Hf₄Ti₂C₃Sb₃ (C2/c, no. 15) by DFT (r2SCAN) → N_5d(E_F) of Hf in states/(eV·Hf atom) 0.50, N_3d(E_F) of Ti in states/(eV·Ti atom) 0.88, N_2p(E_F) of C in states/(eV·C atom) 0.083, N_5s(E_F) of Sb in states/(eV·Sb atom) 0.025, N_5p(E_F) of Sb in states/(eV·Sb atom) 0.52
BiP₅ (P2₁/m, no. 11) by DFT (r2SCAN) → N_6s(E_F) of Bi in states/(eV·Bi atom) 0.004, N_6p(E_F) of Bi in states/(eV·Bi atom) 0.052, N_3p(E_F) of P in states/(eV·P atom) 0.020
LaPd₄In₆ (I-42m, no. 121) by DFT (r2SCAN) → N_5d(E_F) of La in states/(eV·La atom) 0.52, N_4f(E_F) of La in states/(eV·La atom) 0.059, N_4d(E_F) of Pd in states/(eV·Pd atom) 0.15, N_5s(E_F) of In in states/(eV·In atom) 0.032, N_5p(E_F) of In in states/(eV·In atom) 0.34
NbNi4Ag (F-43m) by DFT (r2SCAN) → N_4d(E_F) of Nb in states/(eV·Nb atom) 0.43, N_3d(E_F) of Ni in states/(eV·Ni atom) 0.59, N_4d(E_F) of Ag in states/(eV·Ag atom) 0.032